{"compound": "MgTe", "system": "(110) film, about 12 Å thick", "method": "PW91", "E_vac − E_VBM [eV]": 4.76}
{"compound": "CaTlScN2 (11-20) surface", "space_group": "R3m", "system": "thickness t = 5.1 Å", "method": "GGA-PBEsol", "E_vac − E_VBM [eV]": 3.74}
{"compound": "GeC", "system": "neutral carbon monovacancy in a sheet, supercell size: 32 atoms", "method": "GGA-PBE", "remark": "doubtful", "E_vac − E_VBM [eV]": 4.33}
{"compound": "marcasite-type FeP2 (010) surface", "space_group": "Pnnm", "system": "thickness t = 11.2 Å", "method": "LDA", "remark": "doubtful", "E_vac − E_VBM [eV]": 5.44}
{"compound": "YSc2InN4", "space_group": "I-4m2", "system": "(100) surface, 6.9 Å film", "method": "revTPSS", "E_vac − E_VBM [eV]": 3.64}
{"compound": "InGaSSe", "space_group": "R3m", "system": "2D sheet, 2-layer", "method": "PBE+D3", "remark": "doubtful", "E_vac − E_VBM [eV]": 5.28}
{"compound": "In2SeS", "space_group": "R3m", "system": "2D sheet, 1-layer-thick film", "method": "HSE06@PBE", "remark": "doubtful", "E_vac − E_VBM [eV]": 6.58}
{"compound": "epsilon-GaTe", "space_group": "P-6m2", "system": "2D sheet, 3-layer", "observed": "GaTe (C2/m): ionisation energy 4.95 eV", "method": "r²SCAN+rVV10", "E_vac − E_VBM [eV]": 4.88}
{"compound": "Mg3P2", "space_group": "Pn-3m", "system": "(111) surface, 10.4 Å film", "method": "r²SCAN", "E_vac − E_VBM [eV]": 4.29}
{"compound": "GeSiO4 (010) surface", "space_group": "P2_12_12", "system": "thickness t = 7.0 Å", "method": "MS2", "E_vac − E_VBM [eV]": 7.44}
{"compound": "VReSe4", "system": "2D sheet", "method": "LDA", "E_vac − E_VBM [eV]": 5.44}
{"compound": "β-Ga2O3", "space_group": "C2/m", "system": "(100) surface, 18.2 Å film", "method": "RPBE", "E_vac − E_VBM [eV]": 6.92}